monoclinic BaPd2Sn2 (C2/m), +1.6% uniaxial strain along [100] by r2SCAN → softest optical mode frequency at q = 0 (negative if unstable) 52.08 1/cm
tetragonal ordered GaAs0.2Sb0.8 (I-4m2) by PBEsol → softest optical mode frequency at q = 0 (negative if unstable) 44.73 1/cm, directionally averaged lattice thermal conductivity κL at room temperature 18.39 W/m-K, lattice contribution to the thermal conductivity normal to the c axis at room temperature 20.19 W/m-K, isotropic average of the lattice thermal conductivity tensor at room temperature in the absence of isotopic disorder 18.72 W/m-K
orthorhombic TiGeO4 (Cmmm), +1.5% uniaxial strain along [001] by r2SCAN → softest optical mode frequency at q = 0 (negative if unstable) 131.7 1/cm, directionally averaged lattice thermal conductivity κL at room temperature 20.62 W/m-K, isotropic average of the lattice thermal conductivity tensor at room temperature in the absence of isotopic disorder 20.96 W/m-K
orthorhombic NbMo2Al (Ama2) by PBEsol → softest optical mode frequency at q = 0 (negative if unstable) 152.4 1/cm, EPC constant λ 0.651, electronic mean free path ℓ at room temperature 2.269 nm
NbW2TiC4 (Cmm2) by PET-OMat-S (machine-learned potential) → softest optical mode frequency at q = 0 (negative if unstable) 165.8 1/cm
rock-salt yttrium mononitride (Fm-3m), +1% biaxial strain in the (001) plane by PBEsol → softest optical mode frequency at q = 0 (negative if unstable) 148.8 1/cm
trigonal Ga2NAs (P3m1), +1.5% biaxial strain in the (11-20) plane by PBEsol → softest optical mode frequency at q = 0 (negative if unstable) 48.12 1/cm
tetragonal MgCoGe (P4/nmm), -0.75% biaxial strain in the (001) plane by PBEsol → softest optical mode frequency at q = 0 (negative if unstable) 142.7 1/cm
Hg4SSe2Te (P-4m2) by PBEsol → softest optical mode frequency at q = 0 (negative if unstable) 14.26 1/cm, isotropic average of the lattice thermal conductivity tensor at room temperature in the absence of isotopic disorder 0.751 W/m-K
tetragonal MgAg2SnTe4 (I-4), -2.4% uniaxial strain along [100] by HSE06 → softest optical mode frequency at q = 0 (negative if unstable) 30.70 1/cm
orthorhombic nitrogen (C222_1), at 3 GPa by vdW-DF3-opt1 → softest optical mode frequency at q = 0 (negative if unstable) 57.48 1/cm
trigonal Ba3Au2Zn2As4 (P-3m1) by r2SCAN (remark: doubtful: differences from other cells or methods may come from unequal k-meshes, smearings or other settings) → softest optical mode frequency at q = 0 (negative if unstable) 34.43 1/cm
rhombohedral cadmium cyanamide (R-3m), +3.6% shear strain between [11-20] and [1-100] by PBEsol → softest optical mode frequency at q = 0 (negative if unstable) 182.2 1/cm, average high-frequency dielectric constant 4.566, direction-averaged n(0) 2.137
tetragonal Mo2IrRh (P4/mmm) by HSE06 → softest optical mode frequency at q = 0 (negative if unstable) 119.4 1/cm
rhombohedral Hf2Ta3Pt (R-3m), on the lattice of Hf2V3Pt by r2SCAN → softest optical mode frequency at q = 0 (negative if unstable) 101.5 1/cm
tetragonal Mg2Zr2Al (I4/mmm) by MACE-MPA-0 (machine-learned potential) → softest optical mode frequency at q = 0 (negative if unstable) 95.54 1/cm